When two-layer pseudowollastonite (CaSiO₃) is calculated with r2SCAN0, the calculated maximum gap around the Fermi energy is 7.701 eV and the calculated HOMO-LUMO energy gap ΔEHL is 7.701 eV.
When a (100) surface slab of CrCo₅ (about 7 Å thick ({110} on the underlying cubic axes), with Rh for the outermost Co) is calculated with BEEF-vdW (remark: doubtful), the electron work function is 4.83 eV.
When the neutral V(Te) defect (site 7 of 9) in a sheet of Bi₃InSb₂Te₉ (30-atom cell) is calculated with LDA, the EA is 4.77 eV.
When the neutral V(Zr) defect (10-fold site) in Zr₃CoSi₃ (C2/m, #12) (42-atom cell) is calculated with r2SCAN+SOC, the electronic density of states near the Fermi level (within about 0.4 eV) is 0.505 states/eV per atom.
We ran PBEsol on Zr₂Ru₂Ir₃Rh (Fmmm, #69) and found that its heat of formation is -0.54 eV/atom.
We ran r2SCAN on Na substituting for Sn in α-Sn (Fd-3m) (1 in 32) and found that its electronic density of states near the Fermi level (within about 0.4 eV) is 0.221 states/eV per atom.
We ran r2SCAN50 on a neutral Se vacancy in K5CoSeO2 (P4/mmm) (36-atom cell) (remark: doubtful) and found that its calculated maximum gap around the Fermi energy is 1.631 eV.
We ran r2SCAN on the Mn(Zr) defect in Zr₃Ti₃Sn₂Si (P6̄2m, #189) (1 in 9) and found that its electronic density of states near the Fermi level (within about 0.4 eV) is 0.565 states/eV per atom, its spin polarization ratio near the Fermi energy is 6.74 %, its total spin moment ms of the cell is 2.551 μ_B and its largest local spin magnetic moment μ_spin is 3.973 μ_B.
When La2Y2Sb3Bi (I4/mmm) is calculated with r2SCAN (remark: doubtful: the average over energy may be far from the value at the Fermi level itself, and can even change the other way), the electronic density of states near the Fermi level (within about 0.4 eV) is 0.123 states/eV per atom.
We ran PBEsol on the neutral Os(Cl) defect in a sheet of OsO₂Cl₂ (20-atom cell, from the pure elements) (remark: doubtful) and found that its E_form is 4.58 eV.
When Cu2Ni3Sn2 (Cm) is calculated with r2SCAN, the heat of formation is 0.11 eV/atom.
We ran r2SCAN+SOC on Ca4InSb (P4/mmm) (remark: doubtful: it includes the strain energy of another functional's geometry) and found that its heat of formation is -0.74 eV/atom.
We ran r2SCAN on CuAsO₄ (I4₁md, #109) and found that its calculated band gap is 0.00 eV.
We ran BLYP on the (001) face of La₂In (Pnma, #62) (14.6 Å film) (remark: doubtful: it includes the strain energy of another functional's geometry) and found that its surface formation energy is 0.66 J/m².
We ran LDA on a neutral Zn vacancy (9-fold site) in Ni2Zn3Sn2 (P63/mmc) (42-atom cell, from the pure elements) (remark: doubtful: it includes the strain energy of another functional's geometry) and found that its E_form is 1.40 eV.
When ZrTi₃O₈ (Pm, #6) is calculated with PBEsol, the strong-absorption onset (α = 10 μm⁻¹) is 3.090 eV, the 589 nm reflectivity is 19.61 %, the refractive index at 589 nm is 2.590, the imaginary refractive index (589 nm) is 0.000 and the refractive index at 193 nm is 2.297.